Simulation summary

We ran r2SCAN+rVV10 with PBEsol's Born charges and ε∞ on the Ruddlesden-Popper phase Ca<sub>2</sub>ZrO<sub>4</sub> ((001) film at +2% biaxial strain, space group Pbca, the ideal Ruddlesden-Popper cell's axes a ≤ b, single domain at 0 K and fixed strain) (remark: not checked against measurements) and found that its mean static relative permittivity is 23.7, its static dielectric constant ε<sub>s</sub> normal to the film plane is 13.8, its static dielectric constant along a is 28.6, its static ε<sub>r</sub> along b is 28.6 and its c-axis static dielectric constant is 13.8.

When zinc-blende CdTe (F-43m) (300 K, relaxation-time approximation) is calculated with PBEsol (partly with r2SCAN force constants) + Boltzmann transport (3- and 4-phonon and isotope scattering), the phonon mean free path at 10% cumulative thermal conductivity is 8.1 nm, the phonon mean free path at 50% cumulative thermal conductivity is 180 nm and the phonon mean free path at 90% cumulative thermal conductivity is 1500 nm.

We ran r²SCAN on (10-10) cleavage through a layer of interstitial H in AlN (P6<sub>3</sub>mc, hexagonal) (wurtzite phase, H areal density 6.47 nm⁻², i.e. 1 per in-plane primitive cell, no net charge, cleavage between atomic layers separated by 1.79 Å, mixed Al/N termination on each side) (remark: on a k-mesh that may miss the band edges) and found that its calculated band gap at a rigid opening of 0.25 Å is 1.07 eV, its calculated band gap at a rigid opening of 0.45 Å is 0.95 eV, its calculated band gap at a rigid opening of 0.65 Å is 0.84 eV, its calculated band gap at a rigid opening of 0.9 Å is 0.74 eV, its calculated band gap at a rigid opening of 1.4 Å is 0.71 eV and its calculated band gap at a rigid opening of 2.2 Å is 0.81 eV.

We ran rev-vdW-DF2 with HSE06 band edges on Cu replacing Ga in beta-Ga<sub>2</sub>O<sub>3</sub> (C2/m, monoclinic) (4i lattice site bonded to 6 O, mean bond length 2.00 Å, formation energies referenced to the elements in their standard phases) (remark: not checked against measurements) and found that its formation energy with the Fermi level at midgap is 4.12 eV and its energetically most favorable charge state, Fermi level halfway between VBM and CBM is 0.00 e.

When polar Pca2₁ Hf<sub>0.5</sub>Zr<sub>0.5</sub>O<sub>2</sub> containing Gd on 12.5% of cation sites together with compensating O-site vacancies on 3.12% of O sites (0 GPa, one Hf<sub>14</sub>Zr<sub>14</sub>Gd<sub>4</sub>O<sub>62</sub> quasirandom supercell, spatially uniform +P to −P switching, cross-plane oxygen motion through Pbcm) is calculated with r²SCAN (remark: not checked against measurements), the energy barrier for polarization reversal is 172.0 meV per formula unit, the reaction energy of polarization switching, E<sub>final</sub> − E<sub>initial</sub>, without dopant rearrangement is 26.4 meV per formula unit and the P<sub>sp</sub> (half the switching charge along c) is 70.1 μC/cm².

We ran r2SCAN+rVV10 on the etch step (*Ge)2(*GeH)SiH + HCl(g) → (*Ge)(*GeH)SiHCl + *GeH (HCl breaking the Si-Ge back bond; Ge in place of three of the site's Si neighbours) on Si(100)-(2×1):H with one H on each dimer atom (1.18 nm² supercell) (remark: this method missed its lab check on barriers; a lower path may exist; other bonds change too) and found that its E<sub>a</sub> from the adsorbed state is 1.35 eV, its E<sub>TS</sub> relative to the separated reactants is 1.18 eV and its overall activation energy, taken as the largest climb from any state to a later one is 1.35 eV.

We ran LAK with a full core hole on r2SCAN geometries on an O atom (neighbours In at 2.09 Å (which has 5 O), In at 2.10 Å (5 O), In at 2.14 Å (5 O); 2.63 Å from the defect) at an O vacancy (charge +2; the missing O was bonded to 2 In and 2 Zn; nearest metals Zn at 2.2 Å, In at 2.4 Å, In at 2.4 Å, Ga at 3.0 Å and Zn at 3.5 Å) in InGaZnO<sub>4</sub> in the amorphous state (broadened by 1 eV, energy scale aligned to the experimental peak of ZnO) (remark: such values missed their lab check; a learned potential made the glass; includes a lasting rearrangement of the glass) and found that its oxygen K-edge XAS onset (0.25 Mb cross-section threshold) is 530.95 eV, its absorption-weighted mean photon energy ⟨E⟩ at the O K edge from 528 to 548 eV is 538.34 eV, its 1st peak energy in O K-XANES (of 4 peaks) is 532.1 eV, its O K-edge absorption peak energy (2nd of 4 peaks) is 536.3 eV, its hν at O K-edge XAS peak 3 of 4 is 538.4 eV and its O K-edge NEXAFS peak position (4th of 4) is 546.9 eV.

When an O atom (bonded to 3 Ga; 3.59 Å from the defect) at an O vacancy holding one H (charge +1; as H on metal; the missing O was bonded to 3 Ga; nearest metals Ga at 1.8 Å, Ga at 2.0 Å, Ga at 2.0 Å, Zn at 3.2 Å and Ga at 3.4 Å) in amorphous Ga-Zn-O with Ga:Zn = 5:1 is calculated with r²SCAN (remark: not checked against measurements; a learned potential made the glass; includes a lasting rearrangement of the glass; without the cell's charged background, about 0.2 eV higher per unit of positive charge; with the core hole its sign may differ), the initial-state O 1s core-level shift (CLS) from the mean O binding energy in the defect-free film is 0.82 eV and the O 1s binding energy shift in the initial-state approximation, relative to the same atom without the defect is 0.54 eV.

We ran PBEsol on HSE06 geometries on P on Si's site in β-Si3N4 (P63/m) (charge -2, spin 1/2, about C1 symmetry) (remark: this charge is never the stable one) and found that its total spin-up minus spin-down population of the N atoms is 0.34 electrons, its total spin-up minus spin-down population of the P atoms is 0.52 electrons and its total spin-up minus spin-down population of the Si atoms is 0.14 electrons.

When gaseous FeCp(SiH3)(CO)⁻ (doublet, anion of: carbonyl(cyclopentadienyl)(silyl)iron) is calculated with B2GP-PLYP-D3(BJ)//ωB97X-D3(BJ) (remark: spin-contaminated), the E<sub>elec</sub>(S = 3/2) − E<sub>elec</sub>(S = 1/2) is 0.40 eV.

We ran r2SCAN+rVV10 on a slab model of the orthorhombic Pca21 Hf<sub>0.5</sub>Zr<sub>0.5</sub>O<sub>2</sub> (111) surface (free-standing, 6 cation layers) ([001] polar axis, alternating Hf/Zr cation planes, OH⁻ adsorption on the positive face and H⁺ adsorption on the negative face, 2 of each per 91 Å² (1×2) cell) (remark: not checked against measurements) and found that its mean bond length ⟨d⟩ between OH and its 2 cation neighbours on the face with positive bound charge is 2.27 Å and its average net Bader charge of 2-fold cation-coordinated OH at the positive polar surface is -0.69 e.

When the reaction Ti(N(CH3)2)(Cp)* → Ti(N(CH3)2)* + (Cp)* on Al-terminated Al3Ti(110) is calculated with harmonic transition-state theory on RPBE//rev-vdW-DF2 (remark: the program warned about an electronic state), the base-10 logarithm of the forward reaction rate constant in s⁻¹ at 200 °C is -8.3, the base-10 logarithm of the forward reaction rate constant in s⁻¹ at 300 °C is -4.4, the base-10 logarithm of the forward reaction rate constant in s⁻¹ at 400 °C is -1.7 and the log10 k<sub>b</sub> (s⁻¹ per site, unit coverages) at 300 °C is 6.0.